{"compound": "BiGdSe₃", "space_group": "Pnma, orthorhombic", "method": "r2SCAN+rVV10", "Bi-s weight at the VB edge [%]": 15}
{"compound": "ZrBiF₇", "space_group": "P2₁, monoclinic", "method": "r2SCAN", "Bi-s weight at the VB edge [%]": 27}